Calculated properties

* trigonal Be7 Cd1 S5 Se3 (space group P3m1): DD-r2SCANH theoretical bandgap energy 3.39 eV
* rhombohedral Al4 Ga1 P1 Sb4 (space group R3m), +1% biaxial strain in the (0001) plane: HSEsol theoretical bandgap energy 0.71 eV
* Ag3NbS2TeSe (space group Cm), +2% biaxial strain in the (001) plane: HSE06 hybrid DFT theoretical bandgap energy 2.04 eV
* YLuAgO2 (space group I4mm): r2SCAN-L theoretical bandgap energy 0.00 eV
* cubic Ba2 O6 Ta1 Tl1 (space group Fm-3m), -1.6% uniaxial strain along [001]: DFT-LDA theoretical bandgap energy 2.54 eV
* cubic Al1 Nb6 Pt1 (space group Pm-3): optPBE-vdW theoretical bandgap energy 0.00 eV
* ScLa2Zn3 (space group P4/mmm): HSE06 hybrid DFT theoretical bandgap energy 0.00 eV
* tetragonal Ca2 F2 S1 (space group I4/mmm): PBE0 theoretical bandgap energy 5.11 eV
* tetragonal Ga2 In1 P3 (space group I-4m2), +2.4% biaxial strain in the (001) plane, other dimensions held: MS2 theoretical bandgap energy 1.40 eV
* orthorhombic C1 Si5 (space group Imm2): HSE06 hybrid DFT (remark: doubtful) theoretical bandgap energy 0.24 eV
* orthorhombic Hf1 O4 W1 (space group Cmmm): r2SCAN meta-GGA theoretical bandgap energy 0.00 eV
* YAgO2 (space group C2/m): B1WC theoretical bandgap energy 3.74 eV
* monoclinic S2 Sb1 (space group C2/m), +0.5% biaxial strain in the (001) plane: HSE06+D3(BJ) theoretical bandgap energy 1.12 eV
* tetragonal In2 Se4 Zn1 (space group P-42m), +1% biaxial strain in the (001) plane: optB88-vdW+U theoretical bandgap energy 0.78 eV [measured: unstrained In2 Se4 Zn1 (phase not stated): band gap 1.82 eV (single crystal, photoelectric measurements)]
* CoPd3Si8 (space group Cmmm), on the lattice of CoNi3Si8: SOGGA theoretical bandgap energy 0.00 eV
* triclinic Ag1 Hg1 Na1 Se1 Si1 Te3 (space group P1): HSE06 hybrid DFT theoretical bandgap energy 1.01 eV
* monoclinic Br2 I2 Mn1 Pb1 (space group C2/m): r2SCAN+rVV10 theoretical bandgap energy 2.42 eV
* YSi2 (space group P6/mmm), +3.6% uniaxial strain along [1-100], other dimensions held: DFT-LDA theoretical bandgap energy 0.00 eV [measured: unstrained YSi2 (phase not stated): band gap 0 eV (metallic, no gap)]
* Ni2B (space group I4/mcm), +2% biaxial strain in the (001) plane, other dimensions held: HSE03 theoretical bandgap energy 0.00 eV [measured: unstrained Ni2B (I4/mcm): band gap 0 eV (metallic, no gap)]
* AgScGeO4 (space group I-4): HSE06 hybrid DFT theoretical bandgap energy 3.59 eV
* monoclinic Br2 F2 Pb1 Sn1 (space group Pm): r2SCAN+rVV10 theoretical bandgap energy 2.83 eV
* rhombohedral Bi1 I6 Na2 Tl1 (space group R3): DD-r2SCANH theoretical bandgap energy 3.51 eV
* ZnGa2SeS3 (space group Cm): HSE06 hybrid DFT theoretical bandgap energy 2.70 eV
* rhombohedral Hg4 Mg3 S5 Se2 (space group R3m): HSEsol theoretical bandgap energy 1.05 eV